Zn₄Sr₂Ba (Immm) was studied in DFT-r2SCAN, where its elastic constant C44 equals 8.9 GPa, its elastic constant C55 equals 11.0 GPa and its elastic constant C66 equals 9.0 GPa.